PBE+D3(BJ) gives Bi2Te3 (R-3m) ((0001)-plane biaxial strain: -0.75%) (remark: doubtful: the gap is so narrow that the bands may be inverted) a me* of 0.08 m_0. As measured, unstrained Bi2Te3 (tetradymite, R-3m) has an electron mass of 0.58 m_e (density-of-states).